r²SCAN+rVV10 predicts that AlCV<sub>2</sub> MAX phase has a theoretical band gap of 0.00 eV. In the lab, AlCV2 (P63/mmc) shows a band gap of 0 eV (MAX phase, a metal, no gap).
HSE06 predicts that CoMo<sub>4</sub>NiRu<sub>6</sub> (space group Cm) has a theoretical band gap of 0.00 eV.
HSE06+D3(BJ) gives C<sub>2</sub>H<sub>6</sub>Cl<sub>5</sub>TaTe (space group Cmc2<sub>1</sub>) (under 3 GPa) a theoretical band gap of 2.52 eV.
LDA predicts that CGaOY (space group P6<sub>3</sub>mc) has a theoretical band gap of 1.56 eV.
PBEsol gives Mg2Pd5Ag3Au2 (space group Cm) (at 7.5 GPa) a theoretical band gap of 0.00 eV.
r2SCAN gives rocksalt FRb (space group Fm-3m) (uniaxial [001] strain of +2%, laterally clamped) a theoretical band gap of 6.26 eV. In the lab, unstrained FRb (Fm-3m) shows a band gap of 10.4 eV.
GW (G0W0@PBEsol) gives AsO<sub>8</sub>Sc<sub>2</sub>V (space group Amm2) (+2.25% (001) biaxial strain) a theoretical band gap of 5.60 eV.
HSE06 predicts that CuO<sub>7</sub>S<sub>2</sub> (space group P-1) (under 3 GPa) has a theoretical band gap of 4.10 eV.
HSE06 gives CoCu<sub>3</sub>O<sub>8</sub>Pt<sub>4</sub> (space group R-3m) a theoretical band gap of 0.00 eV.
HSE06 gives AsAuSb (space group P2<sub>1</sub>3) a theoretical band gap of 0.00 eV.
GW (G0W0@r²SCAN) predicts that HgAlInSe2Te2 (space group C2) has a theoretical band gap of 1.87 eV.
HSE06 predicts that Ga<sub>2</sub>NiPtZr<sub>8</sub> (space group P422) has a theoretical band gap of 0.00 eV.
HSE06 gives AsCu<sub>2</sub>K<sub>4</sub>Sb (space group Amm2) (ε_[100] = -3%, uniaxial) a theoretical band gap of 1.80 eV.
optPBE-vdW predicts that C<sub>11</sub>H<sub>20</sub>N<sub>2</sub>S<sub>3</sub> (space group P1) has a theoretical band gap of 2.22 eV.
r2SCAN predicts that Nb<sub>2</sub>S<sub>6</sub>Sr (space group P-31m) has a theoretical band gap of 1.25 eV.
HSE06 gives Ag<sub>3</sub>BiInSn (space group R3) a theoretical band gap of 0.00 eV.
r2SCAN predicts that Cu<sub>5</sub>NiRh (space group Cm) has a theoretical band gap of 0.00 eV.
HSE06 predicts that CoSbTe (space group Pmn2<sub>1</sub>) (in the unit cell of IrSbTe) has a theoretical band gap of 0.00 eV.
r2SCAN gives Ta5W4Mo (space group P4/mmm) (-1.5% uniaxial strain along [110]) a theoretical band gap of 0.00 eV.
HSE06+D3 predicts that As2Se3S (space group Cm) (on the lattice of Sb2Se3S) has a theoretical band gap of 1.10 eV.
MS2 gives NiPt (space group Amm2) a theoretical band gap of 0.00 eV. Experimentally, Pt0.5Ni0.5 (alloy, disordered fcc, Fm-3m) has a band gap of 0 eV (a metal, no gap).
HSE06 predicts that Cl<sub>6</sub>NbRb (space group C2/m) (in the unit cell of RbVCl<sub>6</sub>) has a theoretical band gap of 3.39 eV.
HSE06 gives half-Heusler GePdTi a theoretical band gap of 0.99 eV.
LDA gives FPoRb<sub>3</sub> (space group Pm-3m) a theoretical band gap of 1.39 eV.
HSE06 gives ordered Si<sub>0.5</sub>Ge<sub>0.5</sub>O<sub>2</sub> (space group I-4) (+5.4% [100]/[001] shear strain) a theoretical band gap of 6.75 eV.
DD-PBE0 predicts that C<sub>8</sub>H<sub>8</sub>Br<sub>4</sub> (space group P2<sub>1</sub>/c) (under 0.5 GPa) has a theoretical band gap of 5.64 eV.
r2SCAN predicts that Cs2CaSnO4 (space group P-1) (P-1 order) has a theoretical band gap of 2.94 eV.
TM gives Pb<sub>2</sub>S<sub>4</sub>Si (space group Ama2) a theoretical band gap of 1.86 eV.
r²SCAN+rVV10 predicts that Al<sub>4</sub>NP<sub>2</sub>Sb (space group P3m1) has a theoretical band gap of 0.00 eV.
PBE0 predicts that MgScAlTe4 (space group I-4) has a theoretical band gap of 2.87 eV.
HSE06+D3(BJ) gives S<sub>2</sub>Se<sub>4</sub>TaTe<sub>2</sub>W<sub>3</sub> (space group P3m1) a theoretical band gap of 0.00 eV.
HSE06 predicts that ordered Tl<sub>2</sub>S<sub>0.5</sub>Se<sub>0.5</sub> (space group C2/m) (-2.4% (010) biaxial strain, out-of-plane dimension fixed) has a theoretical band gap of 0.00 eV.